Calculated properties

With PET-OMat-S (machine-learned potential), we obtain for the manganese iron gallium germanide Mn4Fe2GaGe (space group #47) (remark: doubtful: it relaxed to a cell whose proportions differ from the given one's by over 8%) a volume of 12 Å3/atom.